Calculated properties

A neutral native S interstitial in CoNi2Rb2S4 in Fmmm, orthorhombic (36-atom simulation cell) was studied in r2SCAN meta-GGA, where its maximum host-atom displacement Δr_max equals 0.405 Å. A neutral Pt-on-Ti antisite defect in Pt2Si2TiZr in P-4m2, tetragonal (48-atom simulation cell) was studied in DSH, where its calculated largest spacing between adjacent energy levels near the Fermi level equals 0.488 eV and its calculated E_gap (HOMO-LUMO) equals 0.373 eV. AgCaLaY in P4mm, tetragonal was studied in GGA-PBEsol, where its elastic modulus C33 equals 35.47 GPa, its elastic modulus C44 equals 24.88 GPa, its Hill-averaged Poisson ratio equals 0.300, its longitudinal sound velocity vl (polycrystalline) equals 3.225 km/s, its S-wave velocity of the polycrystalline material equals 1.723 km/s and its elastic Debye temperature θD equals 185.7 K. Within PET-MAD-S 1.6 (machine-learned potential), Al2BV2 in Amm2, orthorhombic is found to have a compression modulus of 130 GPa. Within HSE06 hybrid DFT, Cd4Se2Te3Zn in Cm, monoclinic is found to have a unit-cell parameter a of 23.30 Å, a b of 4.446 Å, a cell length c of 6.263 Å, a mass density of 5.605 g cm⁻³, an average nearest-neighbor distance ⟨dNN⟩ of 2.665 Å and a conventional-cell β of 105.4 deg. Within GGA-PBEsol, CdPbS4Sn2 in C2/m, monoclinic is found to have a mass density of 6.087 g cm⁻³, an average nearest-neighbor distance ⟨dNN⟩ of 2.755 Å, a unit-cell parameter a of 13.26 Å, a b of 4.052 Å, a cell length c of 7.078 Å and a conventional-cell β of 100.6 deg. A neutral Ge-on-Al antisite defect in AlBaGe in P6_3/mmc, hexagonal (48-atom simulation cell) was studied in r2SCAN meta-GGA, where its mean outward NN displacement Δr around the defect equals 0.040 Å and its maximum host-atom displacement Δr_max equals 0.196 Å. Within r2SCAN meta-GGA, a neutral Ir-site vacancy in IrMgO6Zn2 in R3, rhombohedral (40-atom simulation cell) is found to have a density of states within about 0.4 eV of the Fermi energy of 0.480 states/eV per atom. Cd replacing Zn in OSrTeZn in P2_1, monoclinic (substituted fraction x = 1/8) was studied in HSE06 hybrid DFT, where its calculated largest spacing between adjacent energy levels near the Fermi level equals 2.628 eV and its calculated E_gap (HOMO-LUMO) equals 2.628 eV. A neutral Si-on-Ti antisite defect (site 1 of 3) in O8SiTi3 in Pm, monoclinic (24-site supercell, all Δμ = 0 relative to the elemental phases) was studied in r2SCAN meta-GGA, where its defect formation energy equals 1.27 eV. Within r2SCAN meta-GGA, the (101) surface of MoGeSi in P4/nmm (12.4 Å film) is found to have an E_surf of 2.13 J m⁻². TaPt2S3Se3 in Cm was studied in rVV10, where its calculated bandgap equals 0.00 eV. Within r²SCAN+rVV10, a nanosheet of Cr2O11Ta2 in R-3m, rhombohedral (2-layer slab) (remark: doubtful) is found to have a directionally averaged hole effective mass (harmonic mean) of 1.474 mₑ. Within HISS, a (001)-oriented surface of Co2InY in Pmma, orthorhombic (14.1 Å thick film) (remark: doubtful) is found to have a vacuum work function of 4.25 eV. A nanosheet of ClIPb in P3m1, trigonal (2-layer slab) was studied in rev-vdW-DF2, where its cleaving energy equals 0.19 J m⁻². Neutral Li at an interstitial site in zinc blende GaSb in F-43m, cubic (32-atom supercell, Sb-rich conditions) was studied in GGA-PBEsol, where its defect formation energy equals -0.12 eV. Within PET-MAD-S 1.6 (machine-learned potential), Ba2MgBi2 in Ibam (remark: without LO-TO splitting) is found to have a top zone-centre optical mode of 246 cm^-1. Fe replacing Ca in cubic CaO3Si perovskite in Pm-3m, cubic (substituted fraction x = 1/8) was studied in HSE06 hybrid DFT (remark: doubtful: the cell's symmetry or starting geometry may have kept it from a lower structure), where its calculated largest spacing between adjacent energy levels near the Fermi level equals 3.890 eV and its calculated E_gap (HOMO-LUMO) equals 3.890 eV. Within MACE-MPA-0 (machine-learned potential), C4OTi5 in Immm, orthorhombic is found to have a min. optical phonon freq. at Γ (imag. as negative) of 177.2 cm^-1. Within r²SCAN+D3(BJ)-ATM, neutral H at an interstitial site in As2HfS2Zr in C2, monoclinic (30-atom simulation cell) is found to have a density of states within about 0.4 eV of the Fermi energy of 0.126 states/eV per atom. Within r²SCAN+SOC, a (010)-oriented surface of CsPdRbSe2 in Imm2, orthorhombic (11.4 Å thick film) (remark: doubtful: it includes the strain energy of another functional's geometry) is found to have an E_surf of 0.45 J m⁻². Within r2SCAN meta-GGA, a (100)-oriented surface of Co4Cu in I4/m, tetragonal (8.2 Å thick film) is found to have an E_surf of 2.49 J m⁻². FeO6RuSr2 in Fm-3m, cubic was studied in DFT-LDA, where its calculated bandgap equals 0.00 eV. BeMgSe2 in I-42d, tetragonal was studied in GGA-PBEsol, where its volume per atom equals 21.1 A^3/atom.